{"compound": "one additional Ir atom in an sp²-bonded amorphous BN network", "system": "charge +2, mean over cells' lowest sites", "method": "DFT-r2SCAN", "remark": "this method missed its lab check; the glass is a bond-switching model; an electronic state is unsure", "first-neighbour distance of the Ir atom [Å]": 1.97}
{"compound": "Si", "space_group": "Fd-3m, #227", "system": "Si-site Ir at a perfect (undissociated) screw dislocation, Burgers vector 1/2⟨110⟩, line along ⟨110⟩, core structure: glide set, reconstructed with a double period, one defect per 15.4 Å of line", "method": "DFT-r2SCAN", "nearest-neighbor distance of Ir at the dislocation core, charge state -1 [Å]": 2.26, "Loewdin partial charge of the iridium atom at the dislocation core, for overall defect charge -1 [e]": 0.16, "separation between the most favourable binding site and the centre of the dislocation core in charge state -1 [Å]": 0.8, "percentage excess in Voronoi volume, in the pristine core, at its preferred site in charge state -1 [%]": 4.5}
{"compound": "an extra Ir atom in amorphous SiO2 of ordinary density, built by bond switching", "system": "charge -1, mean over cells' lowest sites", "method": "DFT-r2SCAN", "remark": "this method missed its lab check; the glass is a bond-switching model", "first-neighbour distance of the Ir atom [Å]": 1.98}
{"compound": "an extra Ir atom in amorphous Ga2O3", "system": "charge +2, mean over cells' lowest sites", "method": "DFT-r2SCAN", "remark": "this method missed its lab check; a learned potential made the glass; charge or spin leaves the guest in some cells", "first-neighbour distance of the Ir atom [Å]": 1.96}